- BaSnO3 in C2/m: r²SCAN mean distance from the Ba site to its 6 nearest neighbours 2.706 Å
- Ba<sub>2</sub>Nb<sub>2</sub>O<sub>7</sub> in #12: GGA-PBEsol mean distance from the Ba site to its 6 nearest neighbours 2.646 Å
- ordered BaSe<sub>0.2</sub>S<sub>0.6</sub>Te<sub>0.2</sub> in #8: r²SCAN mean distance from the Ba site to its 6 nearest neighbours 3.306 Å
- BaCdH<sub>2</sub>O<sub>2</sub>F<sub>2</sub> in #6: r²SCAN mean distance from the Ba site to its 6 nearest neighbours 2.629 Å